Calculated properties

Formula; Space group; System; Theory; Remark; Result
Ge(100)-(2×1), with one F on each dimer atom; -; etch step (*Ge)2(*GeF)GeF + H(g) → (*Ge)2GeHF + *GeF• (H• breaking the Ge-Ge dimer bond), 1.28 nm² cell; HSE06-D3(BJ)//r²SCAN+rVV10; its k-points omit Γ, so the gap may be too wide; "calculated gap of the thin slab with its surface states (before the step) 1.74 eV; highest occupied level of the slab (before the step, relative to vacuum) -7.59 eV; lowest unoccupied level of the slab (before the step, relative to vacuum) -5.85 eV; calculated gap of the thin slab with its surface states (with the products adsorbed) 1.09 eV"
TiAl; #123; freestanding (111) thin film (t = 3.01 nm), 13 atomic layers thick, transport along [1-10] at 300 K, indices refer to the four-atom unit cell; DFT (r2SCAN); "not checked against measurements; magnetic here, unlike the bulk, perhaps spuriously; functionals differ widely on its moments"; "ballistic conductance per width 20.4 G₀/nm; ballistic conductance per cross-sectional area 0.526 ×10¹⁵ S/m²; ratio to the bulk's ballistic conductance per area 0.626; ratio to the bulk's conductivity (at the same constant relaxation time) 0.476; share of the ballistic conductance in the majority spin channel 48 %"
an O vacancy with added N near the interface of amorphous HfO2 on amorphous SiO2 (model 2); -; 1.0 Å into the amorphous HfO2 from interface 1; HISS; "one site in one model; not checked against measurements"; "binding energy (positive if bound) relative to a free N atom (charge +1 before and after) 3.33 eV; binding energy (positive if bound) relative to a free N atom (charge 0 before and after) 5.96 eV; binding energy (positive if bound) relative to a free N atom (Fermi level at the CBM of amorphous HfO2) 9.61 eV"
ligand-exchange reaction HfI4 + Al(N(CH3)2)3 → Hf(N(CH3)2)I3 + Al(N(CH3)2)2I in the gas phase; -; -; r²SCAN-D4//ωB97X-D3(BJ); not checked against measurements; reaction enthalpy at 298 K -26.4 kJ/mol
Pbcn-phase HfO2 with Si and Sn substituting 6.25% and 6.25% of the cations, respectively; -; zero stress, one Hf28Si2Sn2O64 special quasirandom structure (SQS); r²SCAN+rVV10; "not checked against measurements; the polar phase is strongly distorted"; energy relative to the polar Pca21 phase 9.0 meV per formula unit
monoanion [Zr(HPO4)2(OH)(H2O)2]⁻ in water solution; -; "pentagonal bipyramidal, singlet, ligand bound by 4 phosphoryl O, protonated at phosphoryl O ×2; ligand, in any protonation state: phosphate"; B3LYP-D4/C-PCM with no outer waters; -; "O-H bond length of the most positive H 0.972 Å; zero-point energy 305.8 kJ/mol; coordination number of Zr 7"
reaction Co(tmeda)Cl2* → Co(CH3N(CH2)CH2CH2N(CH3)CH3)Cl2* + H* on Co/Si-terminated CoSi(100) precovered with 2.6 N(CH3)2 per nm²; -; 1.56 nm² cell, tmeda: tetramethylethylenediamine; r²SCAN+rVV10//rev-vdW-DF2; "the same calculation in rev-vdW-DF2 missed its lab check on clean surfaces' barriers; the barrier may be far too high, as the path may not begin at the reactant's lowest pose; the clean surface was searched harder than the layer; the slab's lower magnetic state isn't used; it binds differently on the clean surface"; energy of the transition state less that on the clean surface, both relative to the gas 1.66 eV
SiH3Cl* dissociation to SiH2Cl* + H* on the (10-12) face of Si-terminated TaSi2 carrying 3.9 N(CH3)2 per nm²; -; supercell area of 1.53 nm²; harmonic transition-state theory on RPBE//rev-vdW-DF2; "a pose with a barely broken bond is lower; an adsorbed state may be short-lived; the saddle has no imaginary mode on a rigid slab; the layer rearranges into a higher form than its reference, and a lower one may exist; the reactant is unbound in this method, so this means little"; "log10 of the forward rate constant in s⁻¹ (200 °C) 5.2; log10 of the forward rate constant in s⁻¹ (300 °C) 6.2; log10 of the forward rate constant in s⁻¹ (400 °C) 6.9"
dissociation of adsorbed WO2Cl2 into adsorbed WO2Cl and Cl on H-covered, Si-terminated tetragonal WSi2(112) (7.2 H nm⁻²); -; supercell area of 1.24 nm²; harmonic transition-state theory on r²SCAN+rVV10//rev-vdW-DF2; "the same calculation in rev-vdW-DF2 missed its lab check on clean surfaces' barriers; the saddle has no imaginary mode on a rigid slab; the layer rearranges into a higher form than its reference, and a lower one may exist; may be too fast, as any rise to the separated fragments isn't counted"; log10 of the reaction probability per collision from the gas (300 °C, if the layer doesn't block it) 0.0
Ti2CN; #141; Cd interstitial defect, chemically ordered alloy; RPBE on r²SCAN geometries; "not checked against measurements; it pushes an atom of N off its site"; solution energy (against bulk Cd) 11.30 eV
O3 adsorbed on H-terminated diamond(111) (one H per surface C); -; 1.14 intact molecules per nm²; r²SCAN+rVV10; the gap nearly closes, so it's sensitive to the cell and method; "deformation energy of the surface 0.02 eV; deformation energy of the adsorbate 0.08 eV; interaction energy of the deformed adsorbate and surface -0.73 eV; nonlocal dispersion term of the adsorption energy -0.13 eV; zero-point energy change on adsorption 0.00 eV; highest harmonic wavenumber of the adsorbate 1087 cm-1"
the aqueous cleavage of the Si-O bond of SiF3-OSiH3 (a cluster model of SiO2) by HF2⁻; -; no further explicit waters, etchant at 1 mol/L, associative path; LC-ωPBE-D3(BJ)/SMD//B3LYP-D4; "this method missed its lab check; with so few waters the barrier may be far off"; "Gibbs energy barrier at 25 °C (largest rise from the reactants or any minimum reached first) 60.0 kJ/mol; log10 of the Eyring rate per bond in s⁻¹ (25 °C, 1 mol/L of etchant) 2.3"
(100) surface of Si0.5Ge0.5 in the 2×1 reconstruction with one H at each end of every dimer; -; etch step (*Ge)2(*SiH)Ge• + CHF3(g) → (*Ge)2(*SiH)GeF + CHF2(g) (the dangling bond taking F from CHF3), cell area 1.22 nm²; r²SCAN+rVV10; one random arrangement of the alloy; "zero-point correction to the activation barrier (from the adsorbed state) -0.09 eV; zero-point correction to the transition-state energy (relative to the separated reactants) -0.08 eV; zero-point correction to the adsorption energy before reaction 0.01 eV; zero-point correction to the reaction energy (from the separated reactants to the separated products) -0.11 eV"
gas-phase proton-transfer reaction ScBr3 + H2O2 → Sc(OOH)Br2 + HBr; -; -; PW6B95-D3(BJ)//ωB97X-D3(BJ); the same calculation in ωB97M-V missed its lab check on transition metals' reaction enthalpies; reaction enthalpy at 298 K -14.8 kJ/mol
quartz (SiO2); #154; Al-S pair (Al_Si–S_O), charge +3, C1 symmetry, local vibrational mode: the only one, mainly a stretch of O-S, in a phonon gap; DFT (r2SCAN); the structure may be metastable in r2SCAN; "share of the mode's kinetic energy (on an O 1.57 Å from the defect's S) 0.63; share of the mode's kinetic energy (on the defect's S) 0.26; angle of the motion from the c axis (for the defect's S) 5 degrees"
(V_N + 2H) defect near the interface of Al2O3 with the Al0.25Ga0.75N(0001) substrate; -; in the Al0.25Ga0.75N, 1.5 Å away from interface 1 with Al2O3, gallium face (0001); hybrid DFT (HSE06); "one site in one model; a metastable level; the passivant doesn't stay bonded at the defect; the defect moves or rebonds away from this site; an unsure charge correction; its depth differs with its charge; this method missed its lab check"; "transition level above valence band of Al0.25Ga0.75N (+5/+4) 1.82 eV; transition level above valence band of Al0.25Ga0.75N (+4/+3) 1.63 eV"